Formula	Symmetry	System	Functional	Remark	Result
cubic Cu	Fm-3m, no. 225	vacancy-mediated Bi diffusion, substituting for Cu, as a complex with a vacant Cu site	r2SCAN	not checked against measurements	barrier to long-range 3D migration 0.92 eV; highest saddle-point energy for solute jumps, relative to the most stable solute–vacancy pair 0.31 eV; impurity–vacancy binding energy (positive if attractive) 0.63 eV
rhombohedral LaAlO3	R-3c	Ge migration by the interstitial mechanism, path: the lowest for long-range travel along one line, charge +4	PBEsol	not checked against measurements	migration barrier E_m 1.16 eV
cubic AuAl2	Fm-3m, no. 225	vacancy-mediated Ge diffusion, substituting for Al, as a complex with a vacant Al site	RPBE on r2SCAN geometries	not checked against measurements; activation energies built on it missed their lab check	barrier to long-range 3D migration 0.89 eV; highest saddle-point energy for solute jumps, relative to the most stable solute–vacancy pair 0.86 eV
MoSi2	I4/mmm	interstitial Mo	RPBE	the same calculation in r2SCAN missed its lab check on diffusion in compounds; its lowest form is Mo on Si's site plus Si interstitial; a lower path may exist	migration barrier in the basal plane 1.13 eV; E_sp − E_unrec (⊥ c), saddle point minus unreconstructed defect 0.02 eV; activation energy for migration along [001] 2.31 eV; saddle-point energy relative to the unreconstructed defect, along c 1.19 eV